Calculated properties

Task: estimate the r²SCAN with half a core hole result for an O atom (neighbours Ga at 1.87 Å (which has 4 O), Zn at 1.89 Å (4 O), In at 2.12 Å (5 O)) in amorphous InGaZnO4 of low density (5.24 g/cm³) (defect-free, quenched sample 1, 1 eV broadening, energy scale calibrated to ZnO's measured peak) (remark: not checked against measurements; a learned potential made the glass).
Answer: O K-edge absorption cross section at the 1st of 3 peaks 0.83 Mb, absolute height of the 2nd of 3 peaks in the oxygen K-edge absorption spectrum 1.00 Mb and O K-edge absorption cross section at the 3rd of 3 peaks 0.45 Mb